compound	symmetry	theory	remark	mixing enthalpy with respect to Fm-3m Ba2ZrHfO6 and Fm-3m Ca2ZrHfO6 [meV/atom]
cubic ordered Ba0.5Ca0.5Zr0.5Hf0.5O3	F-43m, cubic	optB88-vdW	doubtful: the cell and its end members may not have kept one structure	9.214